With r2SCAN+U, we obtain for Ca8 Cr7 F40 Tl1 in P-1 a ρ of 3.39 g/cc and a decomposition energy (negative if stable) of 18 meV atom⁻¹.
Calculations on Heusler Co2MnGa in Fm-3m with r2SCAN yield a ρ of 8.81 g/cc, a decomposition energy (negative if stable) of -1 meV atom⁻¹, a cohesive energy E_c of 4.09 eV per atom and a DOS at E_F of 0.59 per eV per atom.
Calculations on La7Ni3 in P63mc with r2SCAN yield a ρ of 6.71 g/cc, a decomposition energy (negative if stable) of -7 meV atom⁻¹, a cohesive energy E_c of 4.35 eV per atom and a DOS at E_F of 0.95 per eV per atom.
Calculations on Ca7 Hg1 O32 Sr24 in R3m (NSP calculation) with PBE0 yield a ρ of 4.91 g/cc.
Calculations on Fe4AlSi3 in P4/mmm with PBEsol yield a ρ of 6.68 g/cc, a decomposition energy (negative if stable) of -4 meV atom⁻¹ and a DOS at E_F of 0.41 per eV per atom.
Calculations on Al2 Ca1 Pt2 in I4/mmm with r2SCAN yield a ρ of 8.59 g/cc, a cohesive energy E_c of 5.23 eV per atom and a DOS at E_F of 0.391 per eV per atom.
With r2SCAN, we obtain for ordered Hf0.75Zr0.25N in P-6m2 a ρ of 12.06 g/cc, a decomposition energy (negative if stable) of 0 meV atom⁻¹, a cohesive energy E_c of 7.43 eV per atom and a DOS at E_F of 0.08 per eV per atom.
Calculations on Ga2 Mg1 N4 Si1 in Pmn21 with r2SCAN yield a ρ of 4.69 g/cc, a decomposition energy (negative if stable) of 6 meV atom⁻¹ and a cohesive energy E_c of 4.91 eV per atom.
With r2SCAN, we obtain for Rb3NaPb4 in Cmcm a ρ of 5.49 g/cc, a decomposition energy (negative if stable) of -12 meV atom⁻¹ and a cohesive energy E_c of 2.18 eV per atom.
Calculations on GaAsTe in Pnma with vdW-DF3-opt2 yield a ρ of 5.55 g/cc and a decomposition energy (negative if stable) of 42 meV atom⁻¹.
With r2SCAN, we obtain for F6 Hf1 In2 in P-3m1 a ρ of 4.56 g/cc, a decomposition energy (negative if stable) of 27 meV atom⁻¹ and a cohesive energy E_c of 4.90 eV per atom.
With r2SCAN+U+rVV10, we obtain for Ag2MoO4 in Fd-3m a ρ of 6.32 g/cc and a decomposition energy (negative if stable) of -13 meV atom⁻¹. As measured, it has a density of 6.18 g/cm³.
With r2SCAN, we obtain for ZrTiC in C2/m a ρ of 5.48 g/cc, a decomposition energy (negative if stable) of 49 meV atom⁻¹, a cohesive energy E_c of 6.69 eV per atom and a DOS at E_F of 0.65 per eV per atom.
Calculations on Ge1 Ir1 Mg2 in P63/mmc with r2SCAN yield a ρ of 7.54 g/cc, a decomposition energy (negative if stable) of -76 meV atom⁻¹, a cohesive energy E_c of 4.13 eV per atom and a DOS at E_F of 0.26 per eV per atom.
With LDA, we obtain for Pb31 Se32 V1 in Pm-3m a ρ of 8.57 g/cc, a decomposition energy (negative if stable) of 30 meV atom⁻¹ and a DOS at E_F of 0.19 per eV per atom.
Calculations on Mn6 Ni16 Si7 in Fm-3m with r2SCAN yield a ρ of 7.22 g/cc, a decomposition energy (negative if stable) of -41 meV atom⁻¹, a cohesive energy E_c of 4.88 eV per atom and a DOS at E_F of 0.56 per eV per atom.
Calculations on C3 In2 N6 in R-3c with r2SCAN+rVV10 yield a ρ of 3.80 g/cc, a decomposition energy (negative if stable) of 1 meV atom⁻¹ and a cohesive energy E_c of 5.26 eV per atom.
Calculations on C1 Ta1 V1 in P21/m with r2SCAN yield a ρ of 10.86 g/cc, a decomposition energy (negative if stable) of 68 meV atom⁻¹, a cohesive energy E_c of 7.31 eV per atom and a DOS at E_F of 0.31 per eV per atom.
Calculations on Bi2 O6 Sr1 in P-31m with r2SCAN yield a ρ of 6.91 g/cc, a decomposition energy (negative if stable) of 22 meV atom⁻¹ and a cohesive energy E_c of 4.06 eV per atom.
With r2SCAN+rVV10, we obtain for Bi2 O1 Sc4 in I4/mmm a ρ of 6.99 g/cc, a cohesive energy E_c of 4.93 eV per atom and a DOS at E_F of 0.51 per eV per atom.
Calculations on Ta3 Te2 in I4/mmm with r2SCAN+rVV10 yield a ρ of 11.83 g/cc, a decomposition energy (negative if stable) of 9 meV atom⁻¹, a cohesive energy E_c of 6.22 eV per atom and a DOS at E_F of 0.46 per eV per atom.
Calculations on C1 Hf5 N4 in R-3m with r2SCAN yield a ρ of 13.54 g/cc, a decomposition energy (negative if stable) of 28 meV atom⁻¹, a cohesive energy E_c of 7.61 eV per atom and a DOS at E_F of 0.27 per eV per atom.
Calculations on Hf7 O16 Sr2 in R-3 with r2SCAN+rVV10 yield a ρ of 8.99 g/cc, a decomposition energy (negative if stable) of 6 meV atom⁻¹ and a cohesive energy E_c of 7.65 eV per atom.
With r2SCAN, we obtain for In2 K3 Te4 in Pnnm a ρ of 4.04 g/cc, a decomposition energy (negative if stable) of 47 meV atom⁻¹, a cohesive energy E_c of 2.74 eV per atom and a DOS at E_F of 0.15 per eV per atom.
With r2SCAN, we obtain for β-YAl3 in R-3m a ρ of 3.63 g/cc, a decomposition energy (negative if stable) of 8 meV atom⁻¹, a cohesive energy E_c of 4.18 eV per atom and a DOS at E_F of 0.31 per eV per atom. Experimentally, YAl3 (hexagonal, high-temperature) has a density of 3.6 g/cm³.
With r2SCAN, we obtain for Ag1 Co1 Zr4 in P4/mcc a ρ of 7.40 g/cc, a decomposition energy (negative if stable) of 65 meV atom⁻¹, a cohesive energy E_c of 5.15 eV per atom and a DOS at E_F of 1.00 per eV per atom.
Calculations on Al4 Co1 U1 in P-62m with r2SCAN yield a ρ of 6.81 g/cc, a decomposition energy (negative if stable) of 25 meV atom⁻¹, a cohesive energy E_c of 4.44 eV per atom and a DOS at E_F of 0.53 per eV per atom.
Calculations on Ba8Co7O21 in Cc with r2SCAN+U yield a ρ of 6.00 g/cc and a decomposition energy (negative if stable) of 23 meV atom⁻¹.
Calculations on Al4 Ca1 S7 in Pmn21 with r2SCAN yield a ρ of 2.15 g/cc, a decomposition energy (negative if stable) of 53 meV atom⁻¹ and a cohesive energy E_c of 4.52 eV per atom.
Calculations on Cu1 Pt1 Te4 in P2/m with r2SCAN+rVV10 yield a ρ of 8.77 g/cc, a decomposition energy (negative if stable) of 20 meV atom⁻¹, a cohesive energy E_c of 3.59 eV per atom and a DOS at E_F of 0.49 per eV per atom.
With r2SCAN, we obtain for Be1 Ir1 in Pm-3m a ρ of 15.48 g/cc, a decomposition energy (negative if stable) of -121 meV atom⁻¹, a cohesive energy E_c of 6.04 eV per atom and a DOS at E_F of 0.57 per eV per atom.
Calculations on Bi17 Cr1 O36 Y6 in P1 with r2SCAN yield a ρ of 7.69 g/cc, a decomposition energy (negative if stable) of 94 meV atom⁻¹ and a cohesive energy E_c of 4.72 eV per atom.